{"compound": "LiAlSi2S6", "space_group": "C222", "method": "r2SCANh", "total magnetic moment per atom [μ_B/atom]": 0.00}
{"compound": "NaTaO2", "space_group": "P-6m2", "method": "DFT-r2SCAN", "total magnetic moment per atom [μ_B/atom]": 0.00}
{"compound": "LiCu2TaO4", "space_group": "C2/c", "method": "DFT-r2SCAN", "total magnetic moment per atom [μ_B/atom]": 0.00}
{"compound": "LuInGaAl", "space_group": "Pmmm", "method": "DFT-r2SCAN", "total magnetic moment per atom [μ_B/atom]": 0.00}
{"compound": "YMg2In", "space_group": "P4/mmm", "method": "DFT-r2SCAN", "total magnetic moment per atom [μ_B/atom]": 0.00}
{"compound": "ThSc3PbBi3", "space_group": "R3m", "method": "DFT-PBEsol", "total magnetic moment per atom [μ_B/atom]": 0.00}
{"compound": "CaY2Sn2", "space_group": "P4/mbm", "method": "DFT-PBE", "total magnetic moment per atom [μ_B/atom]": 0.00}
{"compound": "BiInSe2I", "space_group": "R3m", "method": "r2SCAN+rVV10", "total magnetic moment per atom [μ_B/atom]": 0.00}